First-principles data

Within r2SCAN, OsY2Ba3O9 (No. 164) is found to have a magnitude of ms(Os) with SOC of 0.85 μB and a net spin magnetic moment including spin–orbit interaction of 1.91 μB per formula unit.

Within r2SCAN, Mo2NpNaO8 (No. 82) is found to have a magnitude of ms(Np) with SOC of 3.23 μB.

PaSc2Tl3Te6 (No. 12) was studied in r²SCAN+rVV10, where its magnitude of ms(Sc) with SOC equals 0.18 μB, its magnitude of ms(Pa) with SOC equals 1.15 μB and its net spin magnetic moment including spin–orbit interaction equals 1.89 μB per formula unit.

Within r²SCAN+U, PuBiSrO6 (No. 163) is found to have a magnitude of ms(Pu) with SOC of 1.16 μB.

Within r²SCAN+rVV10, CeSbBr6 (No. 12) is found to have a magnitude of ms(Ce) with SOC of 1.00 μB and a net spin magnetic moment including spin–orbit interaction of 0.99 μB per formula unit.

ReTlLi2Cl8 (No. 2) was studied in r²SCAN+rVV10, where its magnitude of ms(Tl) with SOC equals 0.17 μB, its magnitude of ms(Re) with SOC equals 1.53 μB and its net spin magnetic moment including spin–orbit interaction equals 1.94 μB per formula unit.

Within r2SCAN, UPt4Ge12 (Im-3) is found to have a magnitude of ms(U) with SOC of 2.41 μB and a net spin magnetic moment including spin–orbit interaction of 1.73 μB per formula unit.

NaLiUCl6 (P-31c) was studied in r²SCAN+U, where its magnitude of ms(U) with SOC equals 1.77 μB and its net spin magnetic moment including spin–orbit interaction equals 1.90 μB per formula unit.